Calculated properties

Q: What does DFT (PBEsol) give for tetragonal BeOsPb (I4mm)?
A: The ΔHf is 0.37 eV/atom.

Task: estimate the HSE06 hybrid DFT result for monoclinic Pb6S3SeTe2 (C2/m) (+1.8% shear, axes [010] and [100]) (remark: without LO-TO splitting).
Answer: ω_max(Γ) 188 cm-1

Task: estimate the HSE06 hybrid DFT result for orthorhombic Cs2InAs (Amm2).
Answer: ρ 4.231 g/cm³, average nearest-neighbor distance 3.275 angstrom, length of lattice vector a 4.347 angstrom, unit-cell edge length b 5.810 angstrom, c lattice constant 14.16 angstrom and average of the 2 shortest interatomic distances from the As site 2.712 angstrom

Task: estimate the HLE16 result for rhombohedral Rb3Ag3Sb2 (R-3m).
Answer: directional harmonic mean hole mass ⟨1/mh*⟩⁻¹ 1.079 m_0

Task: estimate the SevenNet-0 (machine-learned potential) result for monoclinic CrPt2Ni2 (C2/m) (remark: not the ground state).
Answer: atomic volume 12.9 A^3/atom

Task: estimate the DFT (PBEsol) result for CuAlSe2 (P42/m) (+2.25% biaxial strain in the (001) plane).
Answer: strain energy 2.090 meV/atom and average in-plane stress (σxx + σyy)/2 (tensile > 0) 0.541 GPa

Task: estimate the HSE06 hybrid DFT result for monoclinic Al3Tl2P3S3 (Pm).
Answer: calculated direct gap Eg,dir 2.002 eV

Q: What does HSE06 hybrid DFT give for hexagonal InCu (P6_3/mmc)?
A: The atomic volume is 19.2 A^3/atom.

Q: What does DFT-LDA give for tetragonal Nb4VRu (P4/mmm)?
A: The density of electronic states g(E) within roughly 0.2 eV on either side of the Fermi level is 0.926 states/eV per atom.

Q: What does DFT (PBEsol) give for monoclinic Ag2SiSe3 (P2_1/c) (uniaxial [010] strain of -1.2%)?
A: The lowest ω_opt(Γ) (< 0 if imaginary) is 28.53 cm-1.

Q: What does DFT (PBEsol) give for tetragonal CsRbCa2Bi2 (P4mm)?
A: The ΔHf is -0.74 eV/atom.

Q: What does r2SCAN meta-GGA give for sphalerite-type CdTe (uniaxial [001] strain of +1%)?
A: The strain energy is 0.213 meV/atom and the uniaxial stress (tension positive) is 0.245 GPa.

Q: What does r2SCANh give for ScAuS2 (R-3m)?
A: The calculated direct gap Eg,dir is 2.956 eV.

Task: estimate the MACE-MPA-0 (machine-learned potential) result for hexagonal SrIn2Ag3 (P6/mmm).
Answer: Hill shear modulus 18.76 GPa, aggregate Young's modulus Y (VRH) 49.81 GPa, single-crystal elastic constant C11 70.92 GPa, single-crystal elastic constant C12 32.48 GPa, single-crystal elastic constant C13 35.89 GPa and single-crystal elastic constant C33 85.70 GPa

Task: estimate the HSE06 hybrid DFT result for Si2GeGa (Cm).
Answer: lowest ω_opt(Γ) (< 0 if imaginary) 88.40 cm-1

Task: estimate the MACE-MPA-0 (machine-learned potential) result for cubic Nd3SrN (Pm-3m).
Answer: lowest ω_opt(Γ) (< 0 if imaginary) 22.75 cm-1

Q: What does DFT (PBEsol) give for hexagonal TiCo5 (P-62m)?
A: The lowest ω_opt(Γ) (< 0 if imaginary) is 162.1 cm-1.

Task: estimate the r2SCAN meta-GGA result for BaS3 (Aea2) (-1.2% uniaxial strain along [010]).
Answer: strain energy 0.347 meV/atom and uniaxial stress (tension positive) -0.304 GPa

Q: What does MACE-MPA-0 (machine-learned potential) give for K6B2As3P (P1)?
A: The Hill shear modulus is 7.93 GPa, the aggregate Young's modulus Y (VRH) is 20.83 GPa, the maximum phonon frequency at Γ (simulation cell) is 1035 cm-1, the ΔE_mix vs. C2/c K3BP2 and C2/c K3BAs2 is -1.553 meV/atom, the Poisson's ratio (Hill) is 0.313 and the polycrystalline P-wave velocity is 3.545 km s⁻¹.

Q: What does PET-OMat-S (machine-learned potential) give for monoclinic GaAl6P3As4 (C2/m)?
A: The Hill shear modulus is 42.86 GPa, the aggregate Young's modulus Y (VRH) is 109.9 GPa, the Poisson's ratio (Hill) is 0.282, the polycrystalline P-wave velocity is 5.824 km s⁻¹, the speed of sound (shear waves, polycrystal) is 3.211 km s⁻¹ and the θD from the mean sound velocity is 407.9 K.

Task: estimate the PBEsol+DMFT result for PbRu2O6 (P-31m).
Answer: long-time d-shell moment in the paramagnet (maximum over sites) 0.780 μB, largest instantaneous d-electron local moment 1.832 μB and quasiparticle mass enhancement factor m*/mb 1.872

Task: estimate the N12 result for rhombohedral RaB2H6 (R3m).
Answer: electron effective mass m* 0.93 m_0

Q: What does DFT (PBEsol) give for rhombohedral SrLaPSe (R3m) (-0.8% equibiaxial strain in (0001))?
A: The atomic volume is 28.1 A^3/atom.

Q: What does PBEsol+DMFT give for tetragonal CdCoS2 (P-4m2) (remark: not the ground state)?
A: The long-time d-shell moment in the paramagnet (maximum over sites) is 2.876 μB and the largest instantaneous d-electron local moment is 2.902 μB.